formula & space group & system & functional & average volume per atom [Å³/atom] \\
\hline
PdPt$_6$Ti & P4/mmm, No. 123 & under biaxial strain of -1% in the (001) plane & EAM (force field) & 15.1 \\